formula; space group; system; method; remark; result
BaZrO3; Pm-3m; cleavage on the (110) plane, cubic perovskite structure, a cut that shares one atomic plane's atoms between the two sides, with O outermost on both sides; r²SCAN; this cut was chosen for its relaxed work, and a flat one may break fewer bonds; surface broken bond density Db 32.0 per nm²
RhSi; P213; cleavage on the (110) plane, B20 structure, cut between atomic planes 0.44 Å apart, with Si outermost on both sides; r²SCAN; -; "surface broken bond density Db 71.0 per nm²; longitudinal elastic constant normal to the plane 376 GPa"
TaAl3; I4/mmm, #139; cleavage along the (101) plane, D0₂₂, cleaved between planes 0.87 Å apart, Al-terminated on both sides; r²SCAN; -; "surface broken bond density Db 56.0 per nm²; longitudinal elastic constant normal to the plane 279 GPa"